Simulation summary

According to GGA-PBEsol, ScSr2O3Cl [P4/nmm] (remark: without LO-TO splitting) has a highest Γ-point phonon frequency of 652 cm-1.
At the PET-OMat-S (machine-learned potential) level, Cu5Pt6Sb [Immm] (remark: without LO-TO splitting) shows a highest Γ-point phonon frequency of 208 cm-1.